When Tl2CdInCl5 (space group Immm) is calculated with r2SCAN+rVV10, the cell volume per atom is 30 Å³ per atom.
We ran r2SCAN+rVV10 on La3PS6 (space group Cmc21) and found that its average partial charge on lanthanum by Bader partitioning is 1.94 e, its average partial charge on phosphorus by Bader partitioning is 0.87 e and its average partial charge on sulfur by Bader partitioning is -1.11 e.
We ran r2SCAN+U+rVV10 on Zn2MnBr6 (space group Ibam) and found that its hole eff. mass (c direction) is 3.1 m_0, its mh* along b is 4.7 m_0 and its hole mass along the a-axis is 7.4 m_0.
We ran DFT (r2SCAN) on Mg4In3 (space group Immm) and found that its incompressibility is 46 GPa.
When KSnSe3 (space group P-1) is calculated with r2SCAN with spin–orbit coupling, the valence-band spin splitting Δv is 0.00 meV, the valence-band spin-splitting constant is 0.00 eV Å, the SOC-induced conduction-band spin splitting is 0.00 meV and the CB spin-splitting coefficient α is 0.00 eV Å.
We ran DFT (r2SCAN) on La3Rh4Bi2Sb2 (space group P-3m1) and found that its unscreened plasma frequency is 2.90 eV, its vF,rms is 4.03 ×10⁵ m/s, its product of electrical resistivity ρ and carrier mean free path λ is 25.3 ×10⁻¹⁶ Ω m², its smallest intraband plasma frequency is 1.70 eV, its maximum plasma frequency is 3.34 eV and its product of bulk resistivity and mean free path (ρ0λ) along the optimal axis is 19.6 ×10⁻¹⁶ Ω m².
We ran DFT (r2SCAN) on Mg2Pd4Ga3 (space group C2/m) and found that its unscreened plasma frequency is 5.87 eV, its vF,rms is 7.78 ×10⁵ m/s, its product of electrical resistivity ρ and carrier mean free path λ is 12.1 ×10⁻¹⁶ Ω m², its smallest intraband plasma frequency is 4.99 eV, its maximum plasma frequency is 6.76 eV and its product of bulk resistivity and mean free path (ρ0λ) along the optimal axis is 9.60 ×10⁻¹⁶ Ω m².
We ran hybrid DFT (HSE06) on Pd5TlP (space group P4/mmm) and found that its calculated band-gap energy is 0.0 eV.
When ordered Sr1.5Ca3.5Pt2 (space group C2/m) is calculated with DFT (r2SCAN), the density of states at the Fermi level with spin-orbit coupling is 0.60 per eV per atom.
When yttrium sulfide (space group R-3c) is calculated with r2SCAN+rVV10, the occupation n_4d per Y atom is 1.7, the occupation n_3p per S atom is 4.8 and the occupied S 3p band center relative to the valence band maximum is -1.57 eV.
When CaScBO4 (space group P21/m) is calculated with DFT (r2SCAN), the average volume of calcium atoms by Bader partitioning is 11.6 Å^3, the average volume of scandium atoms by Bader partitioning is 8.3 Å^3, the average volume of boron atoms by Bader partitioning is 1.2 Å^3 and the average volume of oxygen atoms by Bader partitioning is 12.9 Å^3.
When Cs2RbOCl (space group Cmcm) is calculated with r2SCAN+rVV10, the energy above the convex hull is 25 meV atom⁻¹, the cohesive energy Ec is 2.93 eV atom⁻¹ and the density ρ is 4.12 g cm⁻³.
We ran DFT (r2SCAN) on Mg2Zr3Pd3 (space group P63/mcm) and found that its bandwidth of hyperbolic dispersion is 0.00 eV and its ⟨ε2^inter⟩ (800–2500 nm) is 44.
We ran DFT (r2SCAN) on Sc3RuB7 (space group Cmcm) and found that its modulus of rigidity (G) is 186 GPa, its elastic modulus is 428 GPa, its Poisson's ratio ν is 0.15, its density ρ is 4.63 g cm⁻³, its inverse volume compressibility is 203 GPa and its universal anisotropy index (5G_V/GR + KV/KR − 6) is 0.06.
We ran DFT (r2SCAN) on CaZnGa (space group Pnma) and found that its single-crystal elastic constant C11 is 97.4 GPa, its single-crystal elastic constant C12 is 20.5 GPa, its single-crystal elastic constant C13 is 30.9 GPa, its single-crystal elastic constant C22 is 129 GPa, its single-crystal elastic constant C23 is 37.0 GPa and its single-crystal elastic constant C33 is 98.1 GPa.
When CaRhIrSn2 (space group P4/nmm) is calculated with DFT (r2SCAN), the bandwidth of hyperbolic dispersion is 0.00 eV and the ⟨ε2^inter⟩ (800–2500 nm) is 44.
When Ca2Rh4CuSb3 (space group P-4m2) is calculated with DFT (r2SCAN), the incompressibility is 113 GPa.
We ran r2SCAN shifted to the HSE06 gap on Ca2BiSbO6 (space group R-3) and found that its index of refraction at 589 nm for light polarized perpendicular to the c-axis is 2.18 and its nc(589 nm) is 2.09.
We ran DFT (r2SCAN) on LaMnIrSi2 (space group I-4m2) and found that its incompressibility is 129 GPa.
When ScHfNi2Ga4 (space group Amm2) is calculated with DFT (r2SCAN), the average partial charge on scandium by Bader partitioning is 1.55 e, the average partial charge on hafnium by Bader partitioning is 1.54 e, the average partial charge on nickel by Bader partitioning is -0.90 e and the average partial charge on gallium by Bader partitioning is -0.32 e.
We ran DFT (r2SCAN) on RbKCrO4 (space group P21/m) and found that its electron effective mass along the b axis is 6.9 m_0, its a-axis electron effective mass is 8.9 m_0 and its me* (⊥ ab) is 22 m_0.
When Mg3PdAg2 (space group P-3m1) is calculated with DFT (r2SCAN), the E_f is -0.4 eV atom⁻¹.
We ran r2SCAN+rVV10 on CsH (space group Pm-3m) and found that its single-crystal elastic constant C11 is 47.6 GPa, its single-crystal elastic constant C12 is -0.2 GPa and its single-crystal elastic constant C44 is 7.6 GPa.
We ran DFT (r2SCAN) on ScHfPt4Si2 (space group Amm2) and found that its cell volume per atom is 16 Å³ per atom.
We ran DFT (r2SCAN) on CeEu2Si4 (space group Immm) and found that its lightness (L*) is 70, its CIELAB red-green coordinate a* is -1, its b* is -1 and its CIE 1976 a,b chroma is 2.
When SrMn2As2 (space group I4/mmm) is calculated with DFT (r2SCAN), the Weiss constant θ is -2670 K and the maximum spin wave speed c_max is 45 km/s.
When MgHf2P3 (space group P-3m1) is calculated with DFT (r2SCAN), the electric field gradient Vzz at Mg is 0.12 ×10²¹ V/m², the EFG asymmetry parameter η at the Mg site is 0.00, the magnitude of the Mg quadrupole coupling constant is 0.566 MHz, the max. NQR freq. (Mg) is 0.170 MHz, the electric field gradient Vzz at Hf is -1.98 ×10²¹ V/m² and the EFG asymmetry parameter η at the Hf site is 0.00.
When C8H5LiO4 (space group P21/c) is calculated with r2SCAN+rVV10, the m* of holes at 10° from the normal to (100) is 1.0 m_0, the effective hole mass along a direction tilted 10° from the c axis is 5.3 m_0 and the mh* along b is 34 m_0.
We ran r2SCAN+rVV10 on BiSb3Te6 (space group R-3m) and found that its average partial charge on bismuth by Bader partitioning is 0.76 e, its average partial charge on antimony by Bader partitioning is 0.60 e and its average partial charge on tellurium by Bader partitioning is -0.43 e.
When YSc3Mg4 (space group P4/mmm) is calculated with DFT (r2SCAN), the (ρλ)_max (worst transport axis) is 15.3 ×10⁻¹⁶ Ω m² and the spin polarization of the current is -10 %.
When CdNiF4 (space group Cmmm) is calculated with r2SCAN+U, the cell volume per atom is 13 Å³ per atom.
We ran r2SCAN+rVV10 on Y4BiSb2As (space group P2/m) and found that its calculated energy gap including spin-orbit interaction is 0.00 eV.